Simulation summary

- Ti grain-boundary diffusion in fcc Ir along the Σ5 (310)[001] symmetric tilt boundary: DFT-PBEsol (remark: the same calculation in r2SCAN missed its lab check; may depend on the cell's width) activation energy Q for diffusion parallel to [1-30], incl. any defect formation 2.53 eV, activation energy in the easiest direction minus the bulk value -2.28 eV, activation energy in the easiest direction minus the bulk value, plus the segregation energy -2.50 eV
- Mo diffusion along the (10-12)[1-210] symmetric tilt grain boundary in hcp Ru: RPBE (remark: the same calculation in r2SCAN missed its lab check) activation energy Q for diffusion parallel to [1-210], incl. any defect formation 3.62 eV, activation energy Q for diffusion parallel to [10-1-1], incl. any defect formation 3.95 eV, activation energy in the easiest direction minus the bulk value -1.27 eV, activation energy in the easiest direction minus the bulk value, plus the segregation energy -1.50 eV
- Al diffusion along the Σ19 (116)[1-10] symmetric tilt grain boundary in bcc Mo: DFT-PBEsol (remark: the same calculation in r2SCAN missed its lab check) activation energy Q for diffusion parallel to [1-10], incl. any defect formation 1.46 eV